Simulation summary

An O atom (bonded to 1 In and 3 Zn; 3.02 Å from the defect) at interstitial H (charge -1; as H on metal; nearest metals Ga at 1.6 Å, In at 2.5 Å, In at 2.5 Å, Zn at 2.6 Å and Ga at 2.6 Å) in InGaZnO4 (amorphous, low density, 5.53 g/cm³) was studied in LAK on r2SCAN geometries (remark: such values missed their lab check; a learned potential made the glass; usually not the lowest form at this charge), where its ¹⁷O C_Q equals 2.44 MHz.
The reaction C3H9Si* + H2 → C3H10Si + H* at a full inhibitor layer of hexamethyldisilazane (bound by SiMe3(NHSiMe3) + H* → SiC3H9* + SiC3H11N; 2.8 per nm²) on amorphous SiO2 with 4.1 OH per nm² (1.45 nm² cell, gas at 10 Pa) was studied in transition-state theory on r2SCAN+rVV10 (remark: this method missed its lab check on layers' densities and losses; one patch of a glass that a learned potential made; the loss may only thin the layer; the slab has a lower form), where its log10 of the net rate per site in s⁻¹ at 150 °C, for this reaction in the absence of competing ones equals -26.8, its log10 of the net rate per site in s⁻¹ at 250 °C, for this reaction in the absence of competing ones equals -21.1, its log10 of the net rate per site in s⁻¹ at 350 °C, for this reaction in the absence of competing ones equals -17.2 and its log10 of the net rate per site in s⁻¹ at 450 °C, for this reaction in the absence of competing ones equals -14.4.
A complex of a Ni interstitial defect and substitutional B (Ni_i–B_Si) in c-Si (minimum-energy configuration at every charge state) was studied in HSEsol, where its relaxation volume in charge state -1 with the Fermi level at the valence band maximum equals -15.1 Å3, its relaxation volume at charge -1, Fermi level at the bottom of the conduction band equals -12.3 Å3, its strain derivative of the defect formation energy, dE_f/dε, for biaxial tension in the (001) plane, q = -1, E_F at the VBM equals 117 meV/%, its strain derivative of the defect formation energy for uniaxial stress along [110] (tensile strain positive), charge state -1, E_F at the VBM, minimum over defect orientations equals 52 meV/% and its formation energy change per unit tensile strain under [110] uniaxial stress, highest value over orientations, q = -1, E_F at the valence band maximum equals 57 meV/%.